DFT results

We ran HSE06 on Heusler Cu2MnSn (spin-parallel state) and found that its calculated band gap is 0.0 eV. When Ca3Hf2S7 [I4/mmm, tetragonal] (with the lattice vectors of Ca3Hf2Se7) is calculated with HSE06, the calculated band gap is 1.4 eV. In the lab, unstrained Sr2FeNbO6 (cubic double perovskite, Fm-3m) shows a band gap of 2.06 eV. We ran HSE06 on Sr2FeNbO6 [C2/m] (+2.4% uniaxial strain along [010]) (remark: not the ground state) and found that its calculated band gap is 2.7 eV. We ran LDA on AgNi2AlTe4 [I-42m, tetragonal] and found that its calculated band gap is 0.0 eV. We ran r²SCAN+rVV10 on CdSnSeTe [P63mc, hexagonal] and found that its calculated band gap is 0.6 eV. Experimentally, unstrained CuInTe2 (chalcopyrite, I-42d) has a band gap of 0.96 eV (300 K). When chalcopyrite CuInTe2 (-1.5% uniaxial strain parallel to [001]) is calculated with HSE06, the calculated band gap is 1.0 eV. When HfV3C3Si [R3m, rhombohedral] is calculated with mBEEF, the calculated band gap is 0.0 eV. Experimentally, ZnS (phase not stated) has a band gap of 3.54 eV (bulk). We ran HISS on 15R-ZnS [R3m] and found that its calculated band gap is 4.0 eV.